Computed values

With PET-OMat-S (machine-learned potential), we obtain for Ag₃Au₂Y₃ (P6̄2m) a formation energy of -0.58 eV per atom.